Computed values

Hf₂RuPdBi₂ in I4̄2d by r2SCAN => electron mass (in the ab plane) 0.18 m_e, electron mass (along c) 0.17 m_e
Mg₃Al₁₄O₂₄ in Cm by r2SCAN => electron mass (at 20° from a) 0.40 m_e, electron mass (along b) 0.41 m_e, electron mass (at 20° from the normal to the ab plane) 0.41 m_e
AgInSe2 in Pna21 by r2SCAN+rVV10 => electron mass (along c) 0.076 m_e, electron mass (along a) 0.078 m_e, electron mass (along b) 0.086 m_e
C₆H₁₂N₂O₅S in P1̄ by r2SCAN+rVV10 => electron mass (at 2° from a) 1.3 m_e, electron mass (at 2° from b) 4.0 m_e
C₁₁H₁₄BCoF₄ in Cc by r2SCAN+rVV10 => electron mass (at 19° from the normal to the bc plane) 0.89 m_e, electron mass (at 19° from c) 1.9 m_e, electron mass (along b) 12 m_e
C9H14AgN3O5 in P-1 by r2SCAN+rVV10 => electron mass (at 3° from [11−1]) 6.2 m_e
K2SbClF6 in P1 by r2SCAN => electron mass (at 14° from [1−10]) 0.93 m_e, electron mass (at 15° from [110]) 0.97 m_e, electron mass (normal to the ab plane) 1.1 m_e
CoTi₂O₅ in C2/c by r2SCAN+U => electron mass (at 9° from c) 1.9 m_e, electron mass (at 9° from the normal to the bc plane) 8.5 m_e, electron mass (along b) 19 m_e
C22H24N6O12Zn2 in P-1 by r2SCAN+rVV10 => electron mass (at 18° from the normal to the bc plane) 7.6 m_e, electron mass (at 20° from [011]) 18 m_e, electron mass (at 13° from [11−1]) 29 m_e
thenardite-type Cd₂SiO₄ by r2SCAN => electron mass (along c) 0.29 m_e, electron mass (along a) 0.34 m_e, electron mass (along b) 0.35 m_e
NaIn₃Cr₂Cl₉ in C2/m by r2SCAN+U+rVV10 => electron mass (at 9° from [10−1]) 0.48 m_e, electron mass (along b) 1.6 m_e, electron mass (at 26° from the normal to the ab plane) 1.9 m_e
LiSr₃MoO₆ in C2/c by r2SCAN+U => electron mass (at 10° from the normal to the ab plane) 0.99 m_e, electron mass (at 10° from a) 1.6 m_e, electron mass (along b) 7.5 m_e
In3TaO7 in P-1 by r2SCAN => electron mass (at 15° from a) 0.27 m_e, electron mass (at 19° from the normal to the ac plane) 0.30 m_e, electron mass (at 10° from the normal to the ab plane) 0.36 m_e
MnSO₃ in P2₁/c by r2SCAN+U => electron mass (along b) 3.5 m_e, electron mass (along [101]) 11 m_e, electron mass (at 24° from [10−1]) 24 m_e
ReP₃ in Pnma by r2SCAN => electron mass (along a) 0.33 m_e, electron mass (along c) 0.78 m_e, electron mass (along b) 1.2 m_e
ZrO₂ in P4/nbm by r2SCAN => electron mass (in the ab plane) 1.6 m_e, electron mass (along c) 1.1 m_e
TlTmCdCl₆ in P3̄1c by r2SCAN+rVV10 => electron mass (in the ab plane) 0.60 m_e, electron mass (along c) 1.5 m_e
GaGeO3 in P-31m by r2SCAN => electron mass (in the ab plane) 0.34 m_e, electron mass (along c) 0.24 m_e
TiHTeI in R3m by r2SCAN+rVV10 => electron mass (in the ab plane) 1.2 m_e, electron mass (along c) 0.83 m_e
Rb₂CeMnO₄ in P2/m by r2SCAN+U => electron mass (along b) 10 m_e
BiSc₂NpO₈ in Cmmm by r2SCAN => electron mass (along b) 0.18 m_e, electron mass (along a) 46 m_e, electron mass (along c) 49 m_e
C₁₈H₂₄K₂O₈S₂ in P1̄ by r2SCAN+rVV10 => electron mass (along a) 1.6 m_e, electron mass (at 20° from the normal to the ac plane) 46 m_e
AlTeS₃ in P2₁/c by r2SCAN+rVV10 => electron mass (along [101]) 0.084 m_e, electron mass (along b) 7.3 m_e, electron mass (along [10−1]) 14 m_e
NaCdZr₂F₁₁ in C2/m by r2SCAN => electron mass (along c) 1.9 m_e
Tl₃AtBr₂ in Immm by r2SCAN+rVV10 => electron mass (along a) 0.30 m_e, electron mass (along c) 0.30 m_e, electron mass (along b) 0.34 m_e
RaHI in P4/nmm by r2SCAN+rVV10 => electron mass (in the ab plane) 0.39 m_e, electron mass (along c) 0.75 m_e
Cs₂BaPu₃O₁₂ in P1̄ by r2SCAN => electron mass (at 20° from the normal to the ab plane) 3.4 m_e, electron mass (at 8° from [1−10]) 7.7 m_e
C4H10Hg2O6P2 in P21/c by r2SCAN+rVV10 => electron mass (along b) 1.8 m_e, electron mass (along c) 2.0 m_e, electron mass (normal to the bc plane) 9.2 m_e
C₅H₇N₃O₄ in P1̄ by r2SCAN+rVV10 => electron mass (at 10° from a) 4.2 m_e, electron mass (at 19° from b) 19 m_e
C9H13FN6O3 in P-1 by r2SCAN+rVV10 => electron mass (at 15° from a) 1.5 m_e, electron mass (at 13° from the normal to the ab plane) 6.5 m_e, electron mass (at 11° from b) 13 m_e
CHKN₄O in P2₁/c by r2SCAN+rVV10 => electron mass (at 3° from a) 1.8 m_e, electron mass (along b) 9.8 m_e, electron mass (at 3° from the normal to the ab plane) 20 m_e
CsSn₂Cl₅ in I4/mcm by r2SCAN+rVV10 => electron mass (in the ab plane) 0.38 m_e